DFT results

Q: What does r2SCAN give for Sc4PtIn12 (space group Im-3m)?
A: The shear modulus μ is 30.6 GPa, the Young's modulus of elasticity is 80.5 GPa, the lateral contraction ratio ν is 0.31, the D_calc is 7.51 g cm⁻³, the hydrostatic bulk modulus is 72.2 GPa and the universal elastic anisotropy (A_U) is 0.10.

Q: What does r²SCAN+rVV10 give for Pa1 Rb3 Sb3 Se8 (space group R-3m)?
A: The shortest Pa–Se distance is 2.87 Å, the shortest Sb–Se distance is 2.89 Å and the shortest Rb–Se distance is 3.41 Å.

Task: estimate the r²SCAN+rVV10 result for C2H2KN9 (space group P21/c).
Answer: calculated bandgap energy 3.9 eV

Task: estimate the r²SCAN+U+rVV10 result for Cl8 Mg3 Mn1 (space group R-3m).
Answer: basal-plane hole effective mass 1.9 mₑ and m*_h,∥c 2.9 mₑ

Task: estimate the r2SCAN result for Ba1 Li2 S4 Ti1 (space group I-42m).
Answer: distance to the convex hull 19 meV/atom, energy of cohesion 4.49 eV/atom and D_calc 2.94 g cm⁻³

Task: estimate the r2SCAN result for Hf3 Pd7 (space group C2/m).
Answer: average net Bader charge per Hf atom 1.76 e and average net Bader charge per Pd atom -0.76 e

Q: What does r2SCAN give for Li1 O6 Ta1 Y2 (space group R3)?
A: The DOS effective mass m_d* of the conduction band is 13 mₑ, the effective conduction band density of states (300 K) is 1.1e+21 cm^-3, the energy distance from the lowest conduction band to the next is 0.01 eV, the effective mass of holes is 7.8 mₑ, the hole DOS mass m_dh is 25 mₑ and the valence band effective density of states N_v at 300 K is 3.2e+21 cm^-3.

Q: What does r²SCAN+U+rVV10 give for Cr1 F10 Sb1 (space group P21/c)?
A: The local magnetic moment on Cr is 0.83 μ_B.

Q: What does r2SCAN give for Nb2RhPd6 (space group C2/m)?
A: The atomic volume is 15 Å3/atom.

Task: estimate the r2SCAN result for Fe2PdPt3 (space group Fddd).
Answer: d ln M/d ln V 0.28 and hydrostatic bulk modulus 217 GPa

Q: What does r²SCAN+rVV10 give for Hg1 In6 Te4 (space group P-1)?
A: The C24 is -3.2 GPa, the C25 is 0.3 GPa, the C26 is -4.0 GPa, the C34 is 2.6 GPa, the C35 is -1.6 GPa and the C36 is -2.4 GPa.

Task: estimate the r2SCAN result for Ir12 Si7 Zr2 (space group P-3).
Answer: Zr 4d partial density of states at the Fermi level per eV per Zr atom 0.12, Ir 5d partial density of states at the Fermi level per eV per Ir atom 0.16 and Si 3p partial density of states at the Fermi level per eV per Si atom 0.050

Q: What does r2SCAN give for LaAuZnP2 (space group P3m1) (remark: elastically unstable)?
A: The D_calc is 7.38 g cm⁻³.

Q: What does r²SCAN+rVV10 give for ordered Hf0.5Zr0.5Bi2 (space group P2/m)?
A: The real dielectric function ε_1(633 nm) is -4.1 and the imaginary part of the relative permittivity at 633 nm is 33.

Task: estimate the r2SCAN result for Ir2 Ni1 (space group Cm).
Answer: magnetic polarization J 0.45 T and spin polarization ratio at the Fermi level -22 %

Task: estimate the r2SCAN result for Nb1 Pd1 W1 (space group P4/nmm).
Answer: plasma frequency ω_p 4.57 eV, root mean square (RMS) electron velocity on the Fermi surface 5.16 ×10⁵ m/s, ρλ 12.7 ×10⁻¹⁶ Ω m², lowest free-carrier plasma energy 4.08 eV, plasma frequency along the direction where it is highest 4.80 eV and ρλ along the most favorable axis 11.2 ×10⁻¹⁶ Ω m²